Simulation summary

We ran r2SCAN+rVV10 with HSE06 band edges on Pnma SrIn2O4(001) on Fm-3m CsH(100) and found that its valence offset (film less substrate) is -1.20 eV and its conduction offset (film less substrate) is -0.93 eV.
We ran a dielectric-dependent hybrid+SOC on the Pb0.5Sr0.5TiO3/K0.5Na0.5Nb0.5Sb0.5O3 heterojunction, (001) orientation, at the in-plane lattice constant of Pb0.5Sr0.5TiO3 and found that its hole barrier from the first layer into the second is 1.538 eV, its calculated first layer's gap is 2.560 eV and its calculated second layer's gap is 4.924 eV.